DFT results

Calculations on a free-standing (-101) film of 8 cation layers cut from monoclinic (P21/c) Hf0.5Zr0.5O2 (Hf and Zr in alternate planes, with 1 × (O replaced by NH) on each face per 35 Å² cell) with PBEsol on r2SCAN+rVV10 geometries (remark: not checked against measurements) yield a surface energy (mean of both faces, relative to the crystal and free NH3 and H2O at 0 K) of 1.9 J/m2, an energy relative to the bulk monoclinic (P21/c) phase and free NH3 and H2O at 0 K of 506.2 meV per cation and an energy change from the bare film (per O replaced by NH, taking up NH3 and giving off H2O, negative if favorable) of 0.982 eV.
With HSE06 on r2SCAN+rVV10 geometries, we obtain for a slab model of the monoclinic ZrO₂ (010) surface (P21/c, free-standing, 2 cation layers) (bare) (remark: not checked against measurements; it may have no barrier to the lower form; only metastable) a surface energy (mean of both faces) of 2.0 J/m2, an energy relative to the bulk monoclinic (P21/c) phase of 1651.9 meV per cation and a magnitude of the difference between its faces' vacuum levels of 0.01 eV.
With LDA on r2SCAN+rVV10 geometries, we obtain for a freestanding polar orthorhombic (Pmn2_1) HfO₂ (110) slab with 5 cation layers (indexed on a 3.4 × 5.1 × 3.8 Å cell, with 2 × (O replaced by NH) on each face per 47 Å² cell) (remark: not checked against measurements) a surface energy (mean of both faces, relative to the crystal and free NH3 and H2O at 0 K) of 2.2 J/m2, an energy relative to the bulk monoclinic (P21/c) phase and free NH3 and H2O at 0 K of 751.6 meV per cation, an energy of the crystal that it was cut from relative to the bulk monoclinic (P21/c) phase of 101.0 meV per cation and an energy change from the bare film (per O replaced by NH, taking up NH3 and giving off H2O, negative if favorable) of 0.954 eV.